Computed values

## orthorhombic NbW3 (Immm), at 8 GPa
AM05 results
density of states within about 0.2 eV of the Fermi level: 0.378 states/eV per atom
mean Fermi velocity: 8.125 10⁵ m/s

## tetragonal BaCa2Al (P4/mmm), on the lattice of BaCa2Mg
HISS+SOC results
remark: doubtful
density of states within about 0.2 eV of the Fermi level: 0.939 states/eV per atom

## tetragonal Zn3Al2 (I4/mmm)
r²SCAN-L results
density of states within about 0.2 eV of the Fermi level: 0.275 states/eV per atom

## Lu3C2 (P-3m1), on the lattice of Y3C2
r²SCAN+SOC results
density of states within about 0.2 eV of the Fermi level: 0.266 states/eV per atom

## tetragonal ZrIn2Al (I4/mmm)
WC results
density of states within about 0.2 eV of the Fermi level: 0.348 states/eV per atom
mean Fermi velocity: 6.272 10⁵ m/s

## hexagonal TiCoSi (P-62m)
LDA results
remark: doubtful: the average over energy may be far from the value at the Fermi level itself, and can even change the other way
density of states within about 0.2 eV of the Fermi level: 0.723 states/eV per atom

## monoclinic ordered Al0.5In0.5GaNAs (Pm), +3% biaxial strain in the (001) plane
PBEsol results
density of states within about 0.2 eV of the Fermi level: 0.025 states/eV per atom
energy relative to the unstrained cell: 18.25 meV/atom
mean in-plane stress, positive in tension: 5.531 GPa

## tetragonal Sc4Co (I4/m), +0.5% biaxial strain in the (100) plane
r2SCAN results
density of states within about 0.2 eV of the Fermi level: 1.101 states/eV per atom
energy relative to the unstrained cell: 0.237 meV/atom
mean in-plane stress, positive in tension: 0.343 GPa

## tetragonal TiNb3C2N2 (I4/mmm)
rev-vdW-DF2 results
density of states within about 0.2 eV of the Fermi level: 0.410 states/eV per atom

## cubic YZrF6 (Fm-3m), +1.5% uniaxial strain along [110]
r²SCAN+rVV10 results
density of states within about 0.2 eV of the Fermi level: 0.944 states/eV per atom
energy relative to the unstrained cell: -0.309 meV/atom
uniaxial stress, positive in tension: -0.313 GPa

## tetragonal ScCuMnGe2 (I-4m2)
LDA results
density of states within about 0.2 eV of the Fermi level: 0.682 states/eV per atom
spin polarisation near the Fermi level: 10.30 %
largest spin moment on one atom: 2.165 μB

## CuIn4Sb4S (R3m), on the lattice of CdIn4Sb4S
AM05 results
density of states within about 0.2 eV of the Fermi level: 0.553 states/eV per atom

## cubic LuAg2In (Fm-3m), on the lattice of ScAg2In
SCAN results
density of states within about 0.2 eV of the Fermi level: 0.301 states/eV per atom
mean Fermi velocity: 8.119 10⁵ m/s

## tetragonal ordered Mg3Al0.5Ga0.5 (P4/mmm)
PBEsol results
density of states within about 0.2 eV of the Fermi level: 0.423 states/eV per atom

## MnRuPtAl (F-43m)
LDA results
density of states within about 0.2 eV of the Fermi level: 0.601 states/eV per atom
mean Fermi velocity: 1.864 10⁵ m/s
spin polarisation near the Fermi level: 94.82 %
largest spin moment on one atom: 3.397 μB

## SrZnPd2Ga (I-4m2)
PBEsol results
density of states within about 0.2 eV of the Fermi level: 0.421 states/eV per atom
Drude plasma energy (mean over directions): 5.528 eV
Drude plasma energy (in the basal plane): 6.040 eV
resistivity times mean free path, ρλ (mean over directions): 12.84 10⁻¹⁶ Ω m²
resistivity times mean free path, ρλ (in the basal plane): 11.02 10⁻¹⁶ Ω m²

## tetragonal Co2NbSi2 (I4/mmm), +0.8% biaxial strain in the (100) plane
mBEEF results
density of states within about 0.2 eV of the Fermi level: 0.425 states/eV per atom
energy relative to the unstrained cell: 1.765 meV/atom
mean in-plane stress, positive in tension: 3.187 GPa

## tetragonal ZrTiPd (P4/nmm), -0.8% biaxial strain in the (001) plane
HSE06 results
density of states within about 0.2 eV of the Fermi level: 0.630 states/eV per atom
energy relative to the unstrained cell: 1.171 meV/atom
mean in-plane stress, positive in tension: -1.046 GPa

## monoclinic ordered AgInSe1.5S0.5 (Pm), +2% uniaxial strain along [010]
r2SCAN results
density of states within about 0.2 eV of the Fermi level: 0.038 states/eV per atom
energy relative to the unstrained cell: 1.238 meV/atom
uniaxial stress, positive in tension: 0.742 GPa

## orthorhombic TaNbFe (Imma)
AM05 results
density of states within about 0.2 eV of the Fermi level: 1.079 states/eV per atom

## tetragonal ZrTiMo (I4mm)
LDA results
density of states within about 0.2 eV of the Fermi level: 1.532 states/eV per atom
mean Fermi velocity: 2.418 10⁵ m/s

## Y2ZnGa3 (P3m1)
HSEsol+SOC results
density of states within about 0.2 eV of the Fermi level: 0.394 states/eV per atom

## orthorhombic La2AlTe (Cmcm), on the lattice of La2InTe
BEEF-vdW results
density of states within about 0.2 eV of the Fermi level: 0.911 states/eV per atom

## cubic Ti8CN (Fm-3m)
LDA results
density of states within about 0.2 eV of the Fermi level: 1.256 states/eV per atom